Calculated properties

Co₂SnZn in I4/mmm
functional: PBEsol
density of states within about 0.4 eV of the Fermi energy: 0.674 states/eV per atom
spin polarization around the Fermi energy: 6.62 %
largest local magnetic moment (spin contribution): 0.203 μB

ordered Mg₀.₅Cd₀.₂₅Zn₀.₂₅S in Cm
functional: PBEsol
conduction-band effective mass: 0.21 m0

ordered Ta₁.₅Nb₁.₅Ir in R32
functional: r2SCAN
ab-plane electron-phonon resistivity at 300 K: 22.17 micro-ohm cm
phonon contribution to the c-axis resistivity at 300 K: 22.16 micro-ohm cm
electron-phonon coupling constant λ: 0.283
electronic mean free path ℓ at 300 K: 8.329 nm

AgAuS₄Y₂ in Pm
functional: GW (G0W0 from HSE06)
computed E_gap: 2.64 eV